Computed values

According to HSE06, Co substituting for Ni in Ru3NiAl4 (Pmmm) (1 in 4) has a DOS near EF (about ±0.4 eV) of 0.347 states/eV per atom.
At the HSE06 level, SrNiSn2 (P21/m) shows a DOS near EF (about ±0.4 eV) of 0.386 states/eV per atom.
At the PBEsol level, a neutral Zr vacancy (VZr) (site 1 of 3) in Zr5Ru (P4/mmm) (calculated in a cell of 24 atoms) (remark: doubtful: the average over energy may be far from the value at the Fermi level itself, and can even change the other way) shows a DOS near EF (about ±0.4 eV) of 1.122 states/eV per atom.
At the r2SCAN+rVV10+SOC level, a neutral Pd-on-Ti antisite defect (PdTi) (site 1 of 2) in Ti2PdSi2 (C2/m) (calculated in a cell of 30 atoms) shows a DOS near EF (about ±0.4 eV) of 0.533 states/eV per atom.